crystal	symmetry	system	functional	remark	highest Γ-point phonon frequency [cm⁻¹]
tetragonal Na2YGaS4	I-4, no. 82	-	PET-OMAD-S (machine-learned potential)	doubtful: it relaxed to a cell whose proportions differ from the given one's by over 8%; without LO-TO splitting	339
tetragonal Cd3SnS4	I-42m, no. 121	-	r²SCAN	without LO-TO splitting	279
monoclinic Ge2BiGaTe5	Cm, no. 8	at the lattice parameters of Ge2BiSbTe5	MACE-MPA-0 (machine-learned potential)	without LO-TO splitting	165
InGa5As3Sb3	P3m1	-	r²SCAN	without LO-TO splitting	254
Ca2Rh2Zn	Immm	-	BLYP	without LO-TO splitting	208
trigonal SnPbGe2Te6	P312, no. 149	(0001) in-plane biaxial strain of +1%, no out-of-plane cell relaxation	r2SCAN+rVV10	without LO-TO splitting	272
orthorhombic CsH2I	Pmmn, no. 59	-	PBEsol	without LO-TO splitting	4073
CuScSe2	P3m1	-	HSE06	without LO-TO splitting	344